Task: estimate the transition-state theory on rev-vdW-DF2//r2SCAN+rVV10 result for the reaction [C2H3O2]* + Ta(NMe2)5 → NMe2* + [C2H3O2]Ta(NMe2)4 (Ta(NMe2)5 = pentakis(dimethylamido)tantalum) at a full inhibitor layer of acetic acid (bound by AcOH + OH* → C2H3O2* + H2O; 3.4 per nm²), less one molecule per cell, on amorphous SiO2 with 4.1 OH/nm² (1.45 nm² surface unit cell, gas-phase pressure of 10 Pa) (remark: not checked against measurements; an unconfirmed saddle; one patch of a glass that a learned potential made; the separated products may be too high; the slab has a lower form; with estimated vibrations).
Answer: log10 of net reaction events per site per second at 150 °C, disregarding competing reactions -12.7, log10 of net reaction events per site per second at 250 °C, disregarding competing reactions -10.9 and log10 of net reaction events per site per second at 350 °C, disregarding competing reactions -9.6